DFT results

Task: estimate the GGA-PBE result for TbMnSi2 (space group Cmcm).
Answer: B_0 120 GPa

Q: What does r²SCAN give for ThMnCoGe2 (space group I4/mmm) (remark: the magnetic order is undecided)?
A: The net magnetization is 0.76 μB/atom.

Q: What does r2SCAN+rVV10 give for TlCl2 (space group P4/nbm)?
A: The average volume per atom is 30.4 Å³ per atom.

Q: What does r²SCAN give for Ca2C3 (space group P21/c)?
A: The average volume per atom is 14.6 Å³ per atom.